## GeSb2SeTe3 (R3m), point defect Cl(Se), 1 in every 4, with -1.5% equibiaxial strain parallel to (0001) in the ordered crystal's frame
MACE-MPA-0 (machine-learned potential) results
remark: doubtful: it includes the strain energy of another functional's geometry
substitution energy: -0.4 eV